Calculated properties

PBEsol predicts that a (001) slab of NdP (neodymium phosphide) (Fm-3m) (8.7 Å film) (remark: doubtful: the run may have ended in a false, metastable or unconverged electronic or spin state) has a γ_surf of 0.86 J/m^2.
r²SCAN+rVV10 gives the (101) surface of Rb2NiBr4Cl2 (I4/mmm) (11.6 Å film) a γ_surf of 0.19 J/m^2.